With HSE06 hybrid DFT, we obtain for monoclinic Ti5InTe8 (C2/m, #12) a theoretical band gap of 0.2 eV.
With HSE06 hybrid DFT, we obtain for rhombohedral Zn2SrLi2Ge2 (R-3m, #166) a theoretical band gap of 0.0 eV.
With r2SCAN+rVV10, we obtain for triclinic Ca(BC4N4)2·3H2O (P-1, #2) a theoretical band gap of 5.8 eV.
Calculations on monoclinic Co3P4O16 (P2_1/c, #14) with HSE06 hybrid DFT yield a theoretical band gap of 0.6 eV.